SrCa2Zn2Si2 (space group R-3m, #166), (11-20) face, 4.2 Å thin film by r²SCAN => density of states within about 0.2 eV of the Fermi energy 0.774 states/eV per atom
NaCaP (space group F-43m, #216) by HSE06 => calculated direct band gap 2.771 eV
Y8Cu5AuZn2 (space group I4/mmm, #139) by r²SCAN => volume 22 Å³/atom
VHf3NbC5 (space group Imm2, #44), (0 1 0) face, 4.5 Å thin film by HSE06 => calculated E_g 0.0 eV